Computed values

Y2Zr3Al3 [Amm2], (010)-plane biaxial strain: -1% by PBE → computed band gap 0.00 eV